Cu5Pd7 [C2/m]; HSE06 (remark: doubtful: it includes the strain energy of another functional's geometry); formation energy -0.15 eV per atom
CuNiLaCa [Amm2]; r2SCAN; formation energy -0.16 eV per atom
ZrGe2O6 [P-31m]; SevenNet-0 (machine-learned potential); formation energy -2.23 eV per atom
Ge3SeS2 [Ima2]; PET-MAD-S 1.6 (machine-learned potential) (remark: doubtful: it includes the strain energy of another functional's geometry); formation energy -0.14 eV per atom
Sn3Ge2SiC2 [Pm]; PBEsol; formation energy 0.64 eV per atom
Ag2Au2Sr [I4/mmm]; PBEsol; formation energy -0.35 eV per atom
WVGe4 [C2/m]; PBEsol; formation energy -0.15 eV per atom
SnV3Ge5 [C2]; r2SCAN; formation energy -0.04 eV per atom
Mg2Ca2SiGe [Imma]; r2SCAN; formation energy -0.56 eV per atom
Pt2CoZr [I4/mmm]; r2SCAN; formation energy -0.81 eV per atom
NiCa4S6 [R-3c]; optPBE-vdW (remark: doubtful: it includes the strain energy of another functional's geometry); formation energy -1.68 eV per atom
Ag7MgAu4Pt4 [R3m]; MACE-MPA-0 (machine-learned potential); formation energy -0.12 eV per atom